Computed values

HSE06 ΔSCF on r2SCAN+rVV10 geometries predicts that an N atom (bonded to 2 C and Hf, and to Si of the surface) of intact adsorbed Hf(NEtMe)4 on α-cristobalite SiO2(101) with 4.9 F per nm² (coverage 0.61 per nm²) (remark: not checked against measurements) has a XPS chemical shift of N 1s referenced to N bonded to 2 C and one Hf in TEMAHf vapor of 2.30 eV.
HSE06 ΔSCF on r2SCAN+rVV10 geometries predicts that an N atom (bonded to 3 C, and to Ge of the surface) of intact adsorbed NMe3 on Ge(100)-p(2×2) (clean, buckled dimers) (surface coverage 0.78 nm⁻²) (remark: not checked against measurements) has a core-level N 1s binding-energy shift (relative to N bonded to 3 C in gaseous NMe3) of 0.85 eV.